DFT results

[DFT-PBEsol] rhombohedral Rb3KBa4Ti4Nb4O24 (R3m, No. 160): largest thin-film transverse piezoelectric coefficient e31,f = 16.79 C m⁻², largest ratio of the squared effective piezoelectric coefficient e31,f to the absolute permittivity = 143.6 GPa